DFT results

Q: What does PBE+D3(BJ) give for GaAlAsSb in P3m1?
A: The ΔHf is -0.20 eV per atom.

Task: estimate the LDA result for BaTaO₃ in Pm3̄m.
Answer: ΔHf -3.30 eV per atom

Q: What does PBE give for La₂RuGaO₆ in P4/mmm (remark: doubtful: it includes the strain energy of another functional's geometry)?
A: The ΔHf is -2.25 eV per atom.

Q: What does LDA give for Li₆CdCl₈ in Fm3̄m?
A: The ΔHf is -1.86 eV per atom.

Task: estimate the PBEsol result for Ta2Nb2WB5 in R-3m.
Answer: ΔHf -0.57 eV per atom

Q: What does PBE give for BaN2 in I4/mmm?
A: The ΔHf is -0.75 eV per atom.
Measurements on BaN2 (C2/c) find a formation enthalpy of -172 kJ/mol.

Q: What does PET-OMAD-S (machine-learned potential) give for TaWGe in P3m1?
A: The ΔHf is 0.26 eV per atom.

Task: estimate the revPBE result for FeSnF₄ in Cmmm.
Answer: ΔHf -2.07 eV per atom

Task: estimate the PBEsol result for K₂TaNbO₆ in R3m.
Answer: ΔHf -2.70 eV per atom

Q: What does PBE+D3 give for Mg₂GeSiO₆ in Cc (remark: doubtful: it includes the strain energy of another functional's geometry)?
A: The ΔHf is -2.48 eV per atom.

Task: estimate the r²SCAN result for AuInMn₃O₈ in Cm (remark: doubtful: it includes the strain energy of another functional's geometry).
Answer: ΔHf -1.65 eV per atom

Q: What does PBEsol give for CuTaO₃ in R3̄c (remark: doubtful: it includes the strain energy of another functional's geometry)?
A: The ΔHf is -2.03 eV per atom.

Task: estimate the MACE-MPA-0 (machine-learned potential) result for CdSn₂ZnO₄ in Imm2.
Answer: ΔHf -1.24 eV per atom

Q: What does SevenNet-l3i5 (machine-learned potential) give for Ga₂Al₃N₅ in R3m?
A: The ΔHf is -1.06 eV per atom.

Q: What does WC give for NaAuAs in P6₃/mmc (remark: doubtful: it includes the strain energy of another functional's geometry)?
A: The ΔHf is -0.26 eV per atom.

Task: estimate the LDA result for AlBN2 in C2/m (remark: doubtful: it includes the strain energy of another functional's geometry).
Answer: ΔHf -1.12 eV per atom